Simulation summary

[PET-OMat-S (machine-learned potential)] La2TiTe in R-3m, on the lattice of La2IrTe: lowest zone-centre optic mode frequency (negative when imaginary) = 88.08 cm^-1